## methylated a-SiO2 slab modeling SiOCH, bearing 2.8 Si-CH3 groups and 1.4 OH groups per nm², reaction tBuCOOH → O2CtBu* + H* (by O-H scission, opening one of the surface's Si-O bonds; tBuCOOH = pivalic acid), 1.45 nm² cell
r2SCAN+rVV10 results
remark: one patch of a glass that a learned potential made; the slab may have a lower form
length of the H-O bond created by the reaction, measured in the product: 0.98 Å
length of the O-Si bond created by the reaction, measured in the product: 1.67 Å